Q: What does transition-state theory on rev-vdW-DF2//r2SCAN+rVV10 give for the reaction Ru(tmm)(CO)3 → C7H5O3Ru* + H* (by C-H scission; Ru(tmm)(CO)3 = tricarbonyl(trimethylenemethane)ruthenium) at a full inhibitor layer of benzaldehyde (bound by benzaldehyde → C7H5O* + ½ H2; 2.5 per nm²) on bare Ru(0001) (1.57 nm² cell, gas at 10 Pa) (remark: not checked against measurements; the inhibitors move aside, over an unknown barrier; with estimated vibrations)?
A: The log10 of the forward rate constant from the adsorbed state (s⁻¹) at 250 °C is -7.2.

Q: What does transition-state theory on optB88-vdW//r2SCAN+rVV10 give for the reaction BuSH → SBu* + H* (by S-H scission; BuSH = butanethiol) on aminated monoclinic HfO2(001) with 3.8 × 10¹⁴ cm⁻² bridging NH2 and 3.8 × 10¹⁴ cm⁻² bridging OH (1.06 nm² cell, gas at 10 Pa) (remark: r2SCAN+rVV10 missed its lab check on sticking probabilities; the slab has a lower form; with estimated vibrations)?
A: The log10 of the forward rate constant from the adsorbed state (s⁻¹) at 250 °C is 9.8.

Task: estimate the transition-state theory on optB88-vdW//r2SCAN+rVV10 result for the reaction O-[C3H9Si]* + Ru(EtCp)2 → O-Ru(EtCp)* + [C3H9Si]EtCp (Ru(EtCp)2 = bis(ethylcyclopentadienyl)ruthenium) at a full inhibitor layer of hexamethyldisilazane (bound by SiMe3(NHSiMe3) + H* → SiC3H9* + SiC3H11N; 2.8 per nm²), less one molecule per cell, on amorphous SiO2 with 4.1 OH per nm² (1.45 nm² cell, gas at 10 Pa) (remark: not checked against measurements; a higher saddle may lie on the way; from a constrained structure, not a true saddle; one patch of a glass that a learned potential made; the slab has a lower form; with estimated vibrations).
Answer: log10 of the forward rate constant from the adsorbed state (s⁻¹) at 250 °C -25.2

Task: estimate the transition-state theory on optB88-vdW//r2SCAN+rVV10 result for the reaction GaCl3 → GaCl2* + Cl* at a full inhibitor layer of aniline (bound by aniline → C6H6N* + ½ H2; 2.6 per nm²), less one molecule per cell, on clean Mo(110) (1.54 nm² cell, gas at 10 Pa) (remark: not checked against measurements; from a constrained structure, not a true saddle; the top may be a constrained point on the way into the layer; with estimated vibrations).
Answer: log10 of the forward rate constant from the adsorbed state (s⁻¹) at 250 °C -0.8

Task: estimate the transition-state theory on rev-vdW-DF2//r2SCAN+rVV10 result for the reaction Ru(EtCp)2 → Ru(EtCp)* + EtCp* (Ru(EtCp)2 = bis(ethylcyclopentadienyl)ruthenium) at a full inhibitor layer of trichloro(propyl)silane (bound by Si(nPr)Cl3 → SiC3H7Cl2* + Cl*; 2.0 per nm²), less one molecule per cell, on clean Cu(111) (1.48 nm² cell, gas at 10 Pa) (remark: not checked against measurements; an unconfirmed saddle; the inhibitors move aside, over an unknown barrier; with estimated vibrations).
Answer: log10 of the forward rate constant from the adsorbed state (s⁻¹) at 250 °C 3.0

Q: What does transition-state theory on optB88-vdW//r2SCAN+rVV10 give for the reaction [CH3O3S]* + MoO2Cl2 → Cl* + [CH3O3S]MoO2Cl at a full inhibitor layer of methanesulfonic acid (bound by MeSO3H + NH2* → CH3SO3* + NH3; 3.4 per nm²), less one molecule per cell, on NH2/NH-terminated amorphous Si3N4 (4.3 NH2/nm², 4.3 NH/nm²) (1.16 nm² cell, gas at 10 Pa) (remark: not checked against measurements; its edge-sharing tetrahedra may be unusually reactive; one patch of a glass that a learned potential made; the slab has a lower form; with estimated vibrations)?
A: The log10 of the forward rate constant from the adsorbed state (s⁻¹) at 400 °C is -5.1.

Task: estimate the transition-state theory on optB88-vdW//r2SCAN+rVV10 result for the reaction [C2H5O]* + Hf(MeCp)2Me(OMe) → Me* + [C2H5O]Hf(MeCp)2(OMe) (Hf(MeCp)2Me(OMe) = methoxo(methyl)bis(methylcyclopentadienyl)hafnium) at a full inhibitor layer of ethanol (bound by EtOH → C2H5O* + ½ H2; 6.7 per nm²), less one molecule per cell, on clean W(110) (1.48 nm² cell, gas at 10 Pa) (remark: not checked against measurements; a higher saddle may lie on the way; an inhibitor lifts off the surface, over an unknown barrier; from a constrained structure, not a true saddle; includes a rearrangement of the surface; the reference layer relaxed to a lower form; the top may be a constrained point on the way into the layer; with estimated vibrations).
Answer: log10 of the forward rate constant from the adsorbed state (s⁻¹) at 250 °C -14.1

Task: estimate the transition-state theory on ωB97M-V//r2SCAN+rVV10 result for the reaction [C2H3O2]* + AlMe2(OiPr) → Me* + [C2H3O2]AlMe(OiPr)* (AlMe2(OiPr) = isopropoxodimethylaluminium) at a full inhibitor layer of acetic acid (bound by AcOH + OH* → C2H3O2* + H2O; 5.4 per nm²), less one molecule per cell, on a-Al2O3 with a surface OH coverage of 7.2 per nm² (1.11 nm² cell, gas at 10 Pa) (remark: not checked against measurements; an unconfirmed saddle; one patch of a glass that a learned potential made; the reference layer relaxed to a lower form; the slab has a lower form; with estimated vibrations).
Answer: log10 of the forward rate constant from the adsorbed state (s⁻¹) at 250 °C -6.7

Task: estimate the transition-state theory on optB88-vdW//r2SCAN+rVV10 result for the reaction Si-H* + SiMe3(NMe2) → Si-NMe2* + SiHMe3 (SiMe3(NMe2) = (dimethylamino)trimethylsilane) on Si(100)-(2×1), with one H on each dimer atom (1.18 nm² cell, gas at 10 Pa) (remark: r2SCAN+rVV10 missed its lab check on sticking probabilities; with estimated vibrations).
Answer: log10 of the forward rate constant from the adsorbed state (s⁻¹) at 250 °C -3.8

Q: What does transition-state theory on optB88-vdW//r2SCAN+rVV10 give for the reaction O-H* + RuO4 → O* and (RuO4·H)* on disordered RuO2/Ru(0001) with 3.8 OH nm⁻², a stand-in for ruthenium's native oxide (1.57 nm² cell, gas at 10 Pa) (remark: r2SCAN+rVV10 missed its lab check on sticking probabilities; a structure isn't fully relaxed; includes a rearrangement of the surface; its electronic state is in doubt; one patch of a glass that a learned potential made; other bonds change too; with estimated vibrations)?
A: The log10 of the forward rate constant from the adsorbed state (s⁻¹) at 250 °C is 5.4.